Zn–O scission by HF2⁻(aq) in a cluster model of In, Ga, Zn or Sn oxide such as IGZO or ITO (Zn(OH)(H2O)2–OIn(OH)2(H2O)), 3 further explicit waters, etchant at 1 mol/L, a path on which the metal first binds the new group | ωB97M-V/SMD//B3LYP-D4 (remark: this method missed its lab check; includes the metal's uptake of water; the metal may hold too few waters; forms with a further bridge, which can be much lower, were left out) | electronic energy of the product complex relative to the separated reactants -90.5 kJ/mol
bare β-Ga2O3(010), reaction HfCl4 → HfCl3* + Cl* (dissociative adsorption), 1.37 nm² cell | RPBE//r²SCAN+rVV10 (remark: r2SCAN+rVV10 missed its lab check on barriers) | activation barrier (from the adsorbed state) 0.14 eV | transition-state energy (relative to the separated reactants) -1.69 eV | reverse barrier 0.35 eV
α-In2Se3-type Ga2Se3 monolayer, at +2% biaxial strain, uniform polarization reversal at fixed lattice | DFT-r2SCAN (remark: not checked against measurements; rough) | barrier out of a deeper well on the path 41 meV per 5-atom cell
zinc-blende GaN co-doped with 4.17% Mg on the cation sublattice and 4.17% O on the anion sublattice, stress-free, one quasi-random Ga46Mg2N46O2 cell | DFT-r2SCAN (remark: not checked against measurements) | lattice constant a 4.505 Å
bare W(110) surface, reaction MoO2Cl2 → MoO2Cl2* (between the inhibitors) at a full inhibitor layer of pyridine (bound by pyridine → C5H4N* + ½ H2; 4.7 per nm²), 1.48 nm² cell | optB88-vdW//r²SCAN+rVV10 (remark: not checked against measurements; the inhibitors move aside, over an unknown barrier; the top may be a constrained point on the way into the layer) | transition-state energy (relative to the separated reactants) -0.33 eV
gas-phase reaction CH3OH → CH3 + OH | ωB97M(2)//PBE0-D3(BJ) | reaction enthalpy at 298 K 386.8 kJ/mol
gas-phase reaction BMe2(NHEt) → BMe2 + NHEt | a collision-limit estimate on PBE0-D3(BJ) (remark: not checked against measurements) | log10 of an upper bound on the high-pressure rate constant in s⁻¹ (200 °C) -38.4 | log10 of an upper bound on the high-pressure rate constant in s⁻¹ (300 °C) -28.2 | log10 of an upper bound on the high-pressure rate constant in s⁻¹ (400 °C) -21.0
gaseous SiN, name: silicon mononitride | ωB97M-V//ωB97X-D3(BJ) | adiabatic ionization energy 9.75 eV | adiabatic electron affinity 2.80 eV
bare Cu(111), reaction RuO4 → RuO3* + O* at a full inhibitor layer of acetylacetone (enol) (bound by Hacac → C5H7O2* + ½ H2; 2.7 per nm²), less one molecule per cell,, 1.48 nm² cell | rev-vdW-DF2//r²SCAN+rVV10 (remark: not checked against measurements) | transition-state energy (relative to the separated reactants) -2.29 eV | activation barrier (from the adsorbed state) 0.67 eV | shift of the transition-state energy by the inhibitor (inhibited less uninhibited surface, each at its best site) -0.50 eV | reaction energy (from the separated reactants to the adsorbed products) -2.36 eV
the gas-phase dissociative electron attachment e⁻ + SnCl4(thf) → SnCl3(thf) + Cl⁻, thf: tetrahydrofuran | r²SCAN-D4//ωB97X-D3(BJ) (remark: not checked against measurements) | thermochemical threshold energy at 0 K -0.21 eV
cyclo[CCCHCHCHCH] adsorbed on Si-terminated TiSi(210) (axes b < c < a) | optB88-vdW//rev-vdW-DF2 (remark: the same calculation in rev-vdW-DF2 missed its lab check) | formation energy (against CH4(g) and H2(g)) 6.65 eV
α-aluminum oxide, (H_i–C_O) defect complex, charge +1, C1 symmetry, local vibrational mode: the highest of 3, mainly a stretch of C-H | DFT-r2SCAN | anharmonic fundamental wavenumber (along this mode alone) 3083 cm-1 | anharmonic first-overtone wavenumber 6044 cm-1 | anharmonic fundamental wavenumber (with D in place of H) 2284 cm-1 | anharmonic H/D wavenumber ratio 1.350 | anharmonic change of the wavenumber (from the harmonic one) -3.8 %
the aqueous cleavage of the Si-O bond of Si(CH3)2(OH)-OSiH3 (a cluster model of a low-k organosilicate) by F⁻, 3 further explicit waters, etchant at 1 mol/L, associative path | PBE0-D3(BJ)/SMD//B3LYP-D4 (remark: this method missed its lab check) | Gibbs energy barrier at 25 °C (largest rise from the reactants or any minimum reached first) 82.1 kJ/mol | log10 of the Eyring rate per bond in s⁻¹ (25 °C, 1 mol/L of etchant) -1.6
La-substituted Pbca Hf0.5Zr0.5O2 (antipolar orthorhombic), La/(all cations) = 6.25%, compensating O vacancy site fraction = 1.56%, clamped to the polar phase's (111) plane at -3% biaxial strain, in its own lowest orientation, one quasi-random Hf15Zr15La2O63 cell | DFT (LDA) (remark: not checked against measurements) | computed band gap (counting any defect levels) 3.38 eV
surface reaction CH2CHCHC* → CHCHCHC* + H* on the Al-terminated γ-TiAl(110) surface | harmonic transition-state theory on RPBE//rev-vdW-DF2 | log10 of the forward rate constant in s⁻¹ (200 °C) 5.2 | log10 of the forward rate constant in s⁻¹ (300 °C) 6.5 | log10 of the forward rate constant in s⁻¹ (400 °C) 7.5 | log10 of the backward rate constant in s⁻¹ (300 °C, per site at unit coverages) 2.6
polar orthorhombic (Pca21) Hf0.5Zr0.5O2 with Zn on 3.12% of the cation sites and compensating vacancies on 1.56% of the O sites, (111) film at 0% biaxial strain, one quasi-random Zr16Hf15ZnO63 cell | r²SCAN+rVV10 (remark: not checked against measurements) | lattice constant a 5.248 Å | lattice constant b 5.043 Å | lattice constant c 5.073 Å
an interstitial O2 molecule in amorphous In-Zn oxide (In:Zn = 1:3), at a site beside a void where it rests at charge 0 as a triplet O2 molecule, with O bonded to no metal, and O bonded to Zn at 2.30 Å | HSE06 (relaxed in HSE06) (remark: a learned potential made the glass; not checked against measurements, and a related check on crystals missed; one site in one model) | effective correlation energy U 0.23 eV
second transition state in the aqueous cleavage of the Ge-H bond of Ge(OH)3-H by OH⁻, 3 further explicit waters, etchant at 1 mol/L, associative path; at this point: Ge-H breaks | ωB97M-V/SMD//B3LYP-D4 | Ge-H Wiberg bond order (bond to the leaving group) 0.12 | intrinsic atomic orbital charge on the central Ge 1.71 e | intrinsic atomic orbital charge on the leaving H -0.44 e
Ti vacancy in a stack of monoclinic ZrO2(010) between TiN(001) electrodes with 5.5 more O per nm², in the electrode's outer plane at interface 1, at a site bonded to 5 N + 1 O, 9.2×10¹³ per cm² | DFT-r2SCAN (remark: one site in one model; not checked against measurements) | formation energy at the electrode's Fermi level (against hcp Ti) 4.44 eV
reaction of Co(tmeda)Cl2* with Al(CH3)3* to form Co(tmeda)Cl* and Al(CH3)3Cl* on Al/Co-terminated CoAl(110), tmeda: tetramethylethylenediamine | RPBE//rev-vdW-DF2 (remark: may include the slab's own magnetism; the program warned about an electronic state; only an estimate, as no saddle converged; further bonds break past the saddle) | activation barrier from the separately adsorbed reactants 2.38 eV
single-atom Co on a suspended graphene monolayer with a 21.8° misorientation tilt grain boundary built from pentagons and heptagons | RPBE on r²SCAN+rVV10 geometries (remark: not checked against measurements; assumes that the spin changes freely) | barrier to pass through the sheet from where it lands 3.48 eV
pyridine adsorbed on bare RuAl(110), coverage 1.00 per nm², intact | rev-vdW-DF2 | shortest bond from adsorbate C to surface Ru 2.19 Å
amorphous In2O3 (a-In2O3), In atom (bonded to 5 O; 3.06 Å from the defect) at interstitial H (charge +1; as a hydroxyl; nearest metals In at 2.9 Å, In at 2.9 Å, In at 2.9 Å, In at 3.1 Å and In at 3.1 Å) | LAK on r²SCAN geometries (remark: such values missed their lab check, which had only other elements; a learned potential made the glass) | quadrupole coupling C_Q of ¹¹⁵In -169 MHz
gas-phase dissociative ionization e⁻ + FeMe → Fe⁺ + CH3 + 2 e⁻ | r²SCAN-D4//ωB97X-D3(BJ) (remark: not checked against measurements; a ground state's spin is unsure) | thermochemical threshold energy at 0 K 9.85 eV
amorphous InGaZnO4 quenched at 3 K/ps, O atom (of a hydroxyl; neighbours Zn at 2.01 Å (which has 4 O), Zn at 2.03 Å (4 O), In at 2.19 Å (6 O); H at 1.004 Å; 1.0 Å from the defect) at interstitial H (charge +1; as a hydroxyl; nearest metals Zn at 2.4 Å, Zn at 2.4 Å, In at 2.6 Å, Zn at 2.7 Å and In at 2.9 Å) | DFT-r2SCAN (remark: such values missed their lab check; a learned potential made the glass) | quadrupole coupling C_Q of ¹⁷O -4.14 MHz | field-gradient asymmetry η 0.57
amorphous In-Ga-Zn oxide (In:Ga:Zn = 3:1:1), O atom (bonded to 3 In and 1 Zn; 3.88 Å from the defect) at interstitial H (charge -1; as H on metal; nearest metals Ga at 1.6 Å, Ga at 2.1 Å, Ga at 3.1 Å, In at 3.2 Å and In at 3.2 Å) | DFT-r2SCAN (remark: not checked against measurements; a learned potential made the glass; usually not the lowest form at this charge; without the cell's charged background, about 0.2 eV higher per unit of positive charge; with the core hole its sign may differ) | initial-state O 1s binding-energy shift (relative to its element's mean in the defect-free film) -0.22 eV | initial-state O 1s binding-energy shift (relative to the same atom without the defect) 0.00 eV
Al2Ca (Fd-3m), 0.2 at.% excess Ca | RPBE + transition-state theory with r²SCAN vibrations (remark: the same calculation in r2SCAN missed its lab check on diffusion in compounds; a lower path may exist) | Arrhenius activation energy at 300 °C of the net-transport (not tracer) diffusivity of whole formula units 1.33 eV | log10 of the net-transport (not tracer) diffusivity of whole formula units in cm²/s at 100 °C -22.5 | log10 of the net-transport (not tracer) diffusivity of whole formula units in cm²/s at 300 °C -16.2 | log10 of the net-transport (not tracer) diffusivity of whole formula units in cm²/s at 400 °C -14.5
(0001) face of ruthenium with 25% of its hcp hollows filled by oxygen in a 2×2 superstructure, In atom (bonded to 3 Cl, and to 3 Ru of the surface) of intact adsorbed InCl3, coverage 0.99 per nm² | RPBE ΔSCF on r²SCAN+rVV10 geometries (remark: its lab check passed, but had no case like this; partly dissociated, with a bond stretched by over 18%; its calibration, in a metal, may not carry over; at best metastable, as a reacted form is lower) | core-level In 3d5/2 binding energy (from the Fermi level, calibrated to one measured line) 444.17 eV
amorphous La2Hf2O7 with one added Cu atom, charge +1, mean over cells | PBEsol on r²SCAN geometries (remark: not checked against measurements; a learned potential made the glass) | barrier to migrate 10 Å from its lowest site 1.59 eV
rearranged form of amorphous Si3N4 with NH2 and NH, after replacing 1.7 NH2 per nm² by Cl, reaction NH2(surface) + 1/2 Cl2(g) → Cl(surface) + 1/2 N2(g) + H2(g), 1.16 nm² cell | r²SCAN+rVV10 (remark: not checked against measurements; its edge-sharing tetrahedra may be unusually reactive; one patch of a glass that a learned potential made) | mean reaction energy (from zero up to this coverage) -0.47 eV
Ru_Mo in free-standing monolayer 2H-MoSe2 | r²SCAN+rVV10 (remark: a lower bound, as the guest's own compounds aren't counted; not checked against measurements) | formation energy when neutral (Mo-rich, with Ru from hcp Ru) 2.33 eV | formation energy when neutral (Se-rich, with Ru from hcp Ru) 0.29 eV
gallium nitride (P63mc), threading edge dislocation (TED), Burgers vector 1/3⟨11-20⟩, line along [0001], glide plane (1-100), core structure: 8 ring, dipole array with cores 18 Å apart | DFT-r2SCAN (remark: not checked against measurements) | smallest bond angle (at the core) 90 degrees | largest bond angle (at the core) 129 degrees | lowest change in an atom's Voronoi volume from the bulk (at the core) -8.3 % | highest change in an atom's Voronoi volume from the bulk (at the core) 15.6 %